Within r2SCAN on HSE06 geometries, a missing aluminum atom in α-Al2O3 [#167] (charge -2, spin 1/2, about C1 symmetry, nucleus: Al with 6 O at 1.84 to 1.99 Å, 1.99 Å from the atom with the most spin) (remark: the isotropic part lacks core polarization) is found to have an isotropic ²⁷Al HFCC of -12.0 MHz and a ²⁷Al dipolar hyperfine coupling b (A∥ = a_iso + 2b) of 0.70 MHz. A substitutional chlorine impurity at the nitrogen site in AlN (charge -1, spin 1/2, about Cs symmetry, nucleus: Al with 4 N at 1.83 to 1.90 Å, 5.22 Å from the atom with the most spin, mean of 4 alike) was studied in PBEsol on HSE06 geometries (remark: the isotropic part lacks core polarization), where its isotropic ²⁷Al HFCC equals 19.3 MHz and its ²⁷Al dipolar hyperfine coupling b (A∥ = a_iso + 2b) equals 0.81 MHz.